At the DFT-HSE06 level, O vacancy with 2 added H atoms near the amorphous HfO2/amorphous InGaZn4O7 interface (distance from interface 1 into the amorphous InGaZn4O7: 6.7 Å) (remark: one site in one model; shallow levels aren't counted; the passivant doesn't stay bonded at the defect; includes a wider rearrangement of the stack) shows a stable charge across the gap of amorphous InGaZn4O7 of 4 e.
According to DFT-r2SCAN, hydrogen interstitial close to the amorphous Al2O3/amorphous InGaZn4O7 interface (depth of 1.7 Å in amorphous InGaZn4O7 from interface 2, 1 O neighbor(s) in charge state +1, 2 Zn neighbor(s) in charge state -1) (remark: one site in one model; shallow levels aren't counted; its depth differs with its charge) has a stable charge across the gap of amorphous InGaZn4O7 of 1 e.